Calculated properties

Nb4N5 (I4/m), r2SCAN structure / DFT-r2SCAN / mean Fermi velocity vF: 7.89 ×10⁵ m/s
D022 tantalum trialuminide, r2SCAN lattice parameters and atomic positions / DFT-HSE06 / mean Fermi velocity vF: 5.66 ×10⁵ m/s
In4 Ir1 Sr1 (Pmma, No. 51), r2SCAN-optimized geometry with lattice parameters b < c < a / DFT-HSE06 / mean Fermi velocity vF: 8.15 ×10⁵ m/s
H5 La2 (I41/amd, No. 141), r2SCAN lattice parameters and atomic positions / DFT-r2SCAN / mean Fermi velocity vF: 4.26 ×10⁵ m/s
half-Heusler HfRuSb, r2SCAN lattice parameters and atomic positions / DFT-r2SCAN / mean Fermi velocity vF: 3.69 ×10⁵ m/s
As4 Mg1 Rh6 (P-6m2, No. 187), r2SCAN lattice parameters and atomic positions / DFT-HSE06 / mean Fermi velocity vF: 4.26 ×10⁵ m/s
Al1 N1 Ti3 (Pm-3m, No. 221), r2SCAN lattice parameters and atomic positions / DFT-HSE06 (remark: the lattice has imaginary phonons at 295 K in one or more functionals) / mean Fermi velocity vF: 2.57 ×10⁵ m/s
NbSiAs (P4/nmm), r2SCAN structure / LAK / mean Fermi velocity vF: 4.74 ×10⁵ m/s
LaAuGe (P63mc), r2SCAN structure / DFT-PBEsol / mean Fermi velocity vF: 3.57 ×10⁵ m/s
Li2Pd (P6/mmm), r2SCAN structure / DFT-HSE06 (remark: the lattice has imaginary phonons at 295 K in one or more functionals) / mean Fermi velocity vF: 10.8 ×10⁵ m/s
Hf2 Ni1 (I4/mcm, No. 140), r2SCAN lattice parameters and atomic positions / DFT-PBEsol / mean Fermi velocity vF: 2.03 ×10⁵ m/s
AlB2-type TaB2 (P6/mmm), r2SCAN structure / LAK / mean Fermi velocity vF: 10.3 ×10⁵ m/s